When LaSi3 (Cmcm) is calculated with r²SCAN, the colour CIELAB (L*) is 80, the colour CIELAB (a*) is -1, the colour CIELAB (b*) is 4 and the colour CIELAB (C*) is 4. When MnPd4Cu2Te (R-3m) is calculated with r²SCAN, the mean Bader basin volume (Mn) is 11.0 Å³, the mean Bader basin volume (Pd) is 16.8 Å³, the mean Bader basin volume (Cu) is 12.1 Å³ and the mean Bader basin volume (Te) is 19.6 Å³. We ran r²SCAN on Zr6CoCu (I4/mmm) and found that its formation energy is -0.10 eV/atom. When V4Rh3Pt2 (C2/m) is calculated with r²SCAN, the net magnetic moment is 0.00 μB/atom. We ran r2SCAN+rVV10 on Cs2RbRhO2 (Pnnm) and found that its net magnetic moment is 0.00 μB/atom. We ran r²SCAN on Fr2RbHg2F7 (I4/mmm) and found that its mean Bader charge (Fr) is 0.93 e, its mean Bader charge (Rb) is 0.92 e, its mean Bader charge (Hg) is 1.29 e and its mean Bader charge (F) is -0.77 e. When Cs4YF7 (C2/m) is calculated with r²SCAN, the energy above hull is 60 meV/atom, the cohesive energy is 4.48 eV/atom and the density is 4.06 g/cm³. We ran r2SCAN+U+rVV10 on KCoInCl6 (C2) and found that its net magnetic moment is 0.00 μB/atom. When C11H11IN4O (P-1) is calculated with r2SCAN+rVV10, the mean electron effective mass is 9.60 m_e. We ran r2SCAN+rVV10 on Sc6SnBi2Te3 (C2/m) and found that its electrons per atom (filled shells, Bi 6s) is 1.7, its band centre from the Fermi level (filled shells, Bi 6s) is -11.54 eV, its electrons per atom (filled shells, Bi 6p) is 4.0, its band centre from the Fermi level (filled shells, Bi 6p) is -2.97 eV, its electrons per atom (filled shells, Te 5s) is 1.7 and its band centre from the Fermi level (filled shells, Te 5s) is -12.68 eV. We ran r²SCAN on Hf2Nb2Zn (I4/mmm) and found that its states at the Fermi level per eV per atom of its element (Hf 5d) is 1.09, its states at the Fermi level per eV per atom of its element (Nb 4d) is 0.98 and its states at the Fermi level per eV per atom of its element (Zn 3d) is 0.023. We ran r²SCAN on K2NiS2 (Immm) and found that its mean electron effective mass is 0.97 m_e. When TlVPS5 (C2/m) is calculated with r²SCAN, the other spins edge below the valence band top is 0.72 eV and the other spins edge above the conduction band bottom is 0.72 eV. When WRh3Ga2 (P4/mmm) is calculated with r²SCAN, the plasma frequency is 4.88 eV, the rms Fermi velocity is 5.25 ×10⁵ m/s, the resistivity times mean free path is 12.9 ×10⁻¹⁶ Ω m², the lowest plasma frequency is 4.62 eV, the highest plasma frequency is 5.01 eV and the resistivity times mean free path along best axis is 12.6 ×10⁻¹⁶ Ω m². When Y2Sc3Sn4 (P21/c) is calculated with r²SCAN, the elastic constant (C44) is 42.9 GPa, the elastic constant (C55) is 37.6 GPa, the elastic constant (C66) is 55.8 GPa, the elastic constant (C15) is 6.3 GPa, the elastic constant (C25) is -4.8 GPa and the elastic constant (C35) is 8.1 GPa. When hexagonal InGaO3 (P63/mmc) is calculated with HSE06, the calculated band gap is 3.28 eV. As measured, InGaO3 (β-Ga2O3 type, C2/m) has a band gap of 3.3 eV (approximate). When Y4Ni2InGe4 (C2/m) is calculated with r²SCAN, the electrons per atom (filled shells, Y 4d) is 2.1, the band centre from the Fermi level (filled shells, Y 4d) is -2.47 eV, the electrons per atom (filled shells, Ni 3d) is 8.9, the band centre from the Fermi level (filled shells, Ni 3d) is -1.95 eV, the electrons per atom (filled shells, In 5s) is 1.1 and the band centre from the Fermi level (filled shells, In 5s) is -6.01 eV. We ran r²SCAN on Nb3B3C (Cmcm) and found that its colour CIELAB (L*) is 80, its colour CIELAB (a*) is 1, its colour CIELAB (b*) is 0.00 and its colour CIELAB (C*) is 1. We ran r²SCAN on ScZn2In (P4/mmm) and found that its mean Bader basin volume (Sc) is 11.9 Å³, its mean Bader basin volume (Zn) is 18.9 Å³ and its mean Bader basin volume (In) is 23.4 Å³. When Mn2Rh5SnB2 (P4/mbm) is calculated with r²SCAN, the electrons per atom (filled shells, Mn 3d) is 5.4, the band centre from the Fermi level (filled shells, Mn 3d) is -3.26 eV, the electrons per atom (filled shells, Rh 4d) is 8.4, the band centre from the Fermi level (filled shells, Rh 4d) is -3.16 eV, the electrons per atom (filled shells, Sn 5s) is 1.2 and the band centre from the Fermi level (filled shells, Sn 5s) is -8.98 eV. When cubic perovskite CsCaCl3 (Pm-3m) is calculated with r2SCAN+rVV10, the formation energy is -2.69 eV/atom. When HfAg2Zn3 (P4/mmm) is calculated with r²SCAN, the colour CIELAB (L*) is 84, the colour CIELAB (a*) is 2, the colour CIELAB (b*) is 19 and the colour CIELAB (C*) is 19. We ran r²SCAN on NbPd2Zn (P4/mmm) and found that its quadrupole coupling size (Pd) is 8.78 MHz, its highest NQR line (Pd) is 2.63 MHz, its field gradient Vzz (Zn) is -0.40 ×10²¹ V/m², its field gradient's asymmetry (Zn) is 0.00, its quadrupole coupling size (Zn) is 1.19 MHz and its highest NQR line (Zn) is 0.356 MHz. We ran r²SCAN on CuNiMnS4 (Imma) and found that its states at the Fermi level per eV per atom of its element (Cu 3d) is 0.19, its states at the Fermi level per eV per atom of its element (Ni 3d) is 0.39, its states at the Fermi level per eV per atom of its element (Mn 3d) is 0.30 and its states at the Fermi level per eV per atom of its element (S 3p) is 0.29. When SrFeSbO5 (C2/c) is calculated with r2SCAN+U, the field gradient Vzz (Sr) is 12.3 ×10²¹ V/m², the field gradient's asymmetry (Sr) is 0.07, the quadrupole coupling size (Sr) is 91.0 MHz, the highest NQR line (Sr) is 15.2 MHz, the field gradient Vzz (Fe) is 2.89 ×10²¹ V/m² and the field gradient's asymmetry (Fe) is 0.99. When MgInGa (F-43m) is calculated with r²SCAN, the plasma frequency is 4.60 eV, the rms Fermi velocity is 9.62 ×10⁵ m/s and the resistivity times mean free path is 23.5 ×10⁻¹⁶ Ω m². When C14H14AgN5O2 (P2/c) is calculated with r2SCAN+rVV10 shifted to the HSE06 gap, the calculated onset above band gap is 0.07 eV, the onset of direct absorption at 10 per μm is 3.30 eV, the direct absorption at 589 nm is 0.00 per μm and the efficiency of an ideal solar cell 0.5 μm thick by direct absorption is 4.9 %. When Na3Mn2PuS6 (C2/m) is calculated with r²SCAN, the plasma frequency is 0.88 eV, the rms Fermi velocity is 1.66 ×10⁵ m/s, the resistivity times mean free path is 112 ×10⁻¹⁶ Ω m², the lowest plasma frequency is 0.50 eV, the highest plasma frequency is 1.14 eV and the resistivity times mean free path along best axis is 73.6 ×10⁻¹⁶ Ω m². We ran r2SCAN+rVV10 on CuBr3 (P-1) and found that its states at the Fermi level is 0.19 per eV per atom. We ran r2SCAN+rVV10 on Cs3AcSb2O6 (P-3m1) and found that its electron density of states mass is 2.8 m_e, its effective density of conduction states at 300 K is 1.1e+20 per cm³, its distance to the next conduction band is 0.00 eV, its hole mass is 1.6 m_e, its hole density of states mass is 4.1 m_e and its effective density of valence states at 300 K is 2.1e+20 per cm³. When Ni5PtTe12 (C2/m) is calculated with r2SCAN+rVV10, the states at the Fermi level is 0.46 per eV per atom. We ran r²SCAN on Ti4Au3Sn2 (C2/m) and found that its mean Bader basin volume (Ti) is 11.9 Å³, its mean Bader basin volume (Au) is 23.4 Å³ and its mean Bader basin volume (Sn) is 22.0 Å³.